Calculated properties

DFT-HSE06 run on Sn_Ga + H near the interface of amorphous Al2O3 on amorphous InGa3Zn2O8, 0.7 Å into the amorphous InGa3Zn2O8 from interface 1 (remark: one site in one model; includes a wider rearrangement of the stack; not checked against measurements) finished: binding energy (positive if bound) relative to a free H atom (Fermi level at the CBM of amorphous InGa3Zn2O8) = 3.04 eV
r2SCAN+rVV10 run on phosphosilicate glass with one P to eight Si (modelled as Si32P4O74), reaction Si-O + H2O → Si-OH + H-O of one molecule with one Si-O bond, at one 1.6 Å bond picked as typical, with the attacked Si bonded to 4 O, and the leaving O to 2 Si at an angle of 161° to the bond, in the product (remark: the glass is a bond-switching model) finished: Bader charge of the attacked Si = 3.26 e, Bader charge of the leaving O = -1.46 e, Bader charge of the molecule's O = -1.45 e, Bader charge of the transferred H = 0.65 e